Calculations on a (1 0 0) slab of zirconium titanium nitride Zr2TiN (space group Immm) (4.9 Å thick) with DFT-PBEsol yield a density of states within about 0.2 eV of the Fermi energy of 0.949 states/eV per atom.